crystal; symmetry; case; theory; remark; result
C-type Dy2O3; -; Fe_i defect; DD-RSH-CAM; -; "r_min(Fe–O), charge state q = +4 1.98 Å; r_min(Fe–O), charge state q = +3 1.84 Å; r_min(Fe–O), charge state q = +2 2.07 Å; r_min(Fe–O), charge state q = +1 2.26 Å; r_min(Fe–O), charge state q = 0 2.26 Å; r_min(Fe–O), charge state q = -1 2.04 Å"
ferroelectric LiNbO3; R3c; interstitial Fe; DD-RSH-CAM; "the guest may have taken a host atom's site; this charge state isn't settled"; "r_min(Fe–O), charge state q = +4 1.96 Å; r_min(Fe–O), charge state q = +3 1.98 Å; r_min(Fe–O), charge state q = +2 2.06 Å; r_min(Fe–O), charge state q = +1 2.03 Å; r_min(Fe–O), charge state q = 0 2.04 Å"
fluorite CeO2; -; Fe_i defect; DFT (r2SCAN); -; "r_min(Fe–O), charge state q = +5 1.83 Å; r_min(Fe–O), charge state q = +3 1.94 Å; r_min(Fe–O), charge state q = +1 2.28 Å"